With r²SCAN, we obtain for Ga$_2$ZnSe$_2$S$_2$ [P1] a highest longitudinal piezoelectric constant e of 0.13 C m⁻², a piezoelectric coefficient d$_{33}$ maximized over crystal orientation of 1.6 pC/N, a maximum shear piezoelectric coefficient d of 3.0 pC/N, a magnitude of the piezoelectric charge constant under hydrostatic pressure of 0.4 pC/N, a highest longitudinal piezoelectric coefficient g of 20.0 mV m/N and a maximum thickness-mode electromechanical coupling coefficient k_t² of 0.2 %. Calculations on barium chromium tin oxide (Ba$_3$CrSn$_2$O$_9$) [C2/m] with r2SCAN+U yield a heat of formation of -2.5 eV per atom. Calculations on europium gallium selenide (EuGa$_2$Se$_4$) [Cccm] with r2SCAN+rVV10 yield a net magnetization of 0.0 μB per atom. Calculations on ordered Mg$_{0.5}$Hg$_{0.5}$S [P3m1] with r²SCAN yield a frequency of the highest polar LO mode of 378 cm-1.